Computed values

Within PET-MAD-S 1.6 (machine-learned potential), tetragonal ordered Al$_{0.8}$Ga$_{0.2}$As (I$\bar{4}$, #82) is found to have an energy of formation of -0.58 eV per atom.
trigonal Nb$_3$CrC$_2$N$_2$ (P3m1, #156) was studied in r2SCAN, where its energy of formation equals -0.74 eV per atom.
Within SevenNet-0 (machine-learned potential), Ge2BiO3 (C2/m) (remark: doubtful: it includes the strain energy of another functional's geometry) is found to have an energy of formation of -1.05 eV per atom.
tetragonal Mg$_2$Sc$_2$Ta (I4/mmm, #139) was studied in PBEsol, where its energy of formation equals 0.03 eV per atom.
trigonal ordered MoVS$_{0.5}$Te$_{3.5}$ (P3m1, #156) was studied in rev-vdW-DF2, where its energy of formation equals -0.36 eV per atom.
Within LDA, monoclinic TaCl$_3$Br (C2/m, #12) is found to have an energy of formation of -1.61 eV per atom.
Within LDA, MgIrSn2 (Cmcm) (remark: doubtful: it includes the strain energy of another functional's geometry) is found to have an energy of formation of -0.36 eV per atom.
Within rSCAN, rhombohedral SrCa$_2$Tl$_4$O$_9$ (R32, #155) (remark: doubtful: it includes the strain energy of another functional's geometry) is found to have an energy of formation of -1.64 eV per atom.